[SevenNet-0 (machine-learned potential)] CrTiC₂ in Fd3̄m: K0 = 270 GPa
[LDA (VWN)] WSeTe in P3m1: average vF = 3.369 10⁵ m/s